DFT results

ordered In₀.₈Ga₀.₂As₀.₈Sb₀.₂ (space group R3m) was studied in r²SCAN, where its volume equals 28.6 Å³/atom.